First-principles data

compound & space group & functional & average volume per atom [A^3/atom] \\
\hline
K$_{4}$CdP$_{2}$ & #166 & PBE+D3 & 35.7 \\